Calculations on HfSnSiGeO8 (#44) with HSEsol (remark: doubtful: it includes the strain energy of another functional's geometry) yield an energy of mixing from Sn2SiGeO8 and Hf2SiGeO8 in the Immm structure of 10.37 meV/atom.